Simulation summary

Compound; Case; Functional; Shortest I–Rh bond length between adsorbate and surface [Å]
I adatom on Rh(111) precovered with 3.0 PF3 per nm²; 1.01 nm² cell; rev-vdW-DF2; 2.64